Computed values

- trigonal MgInAlSiS6 (#144): DFT (r2SCAN) net moment 0.00 μB/atom
- monoclinic ScIrSbTe5 (#11): r²SCAN+rVV10 net moment 0.00 μB/atom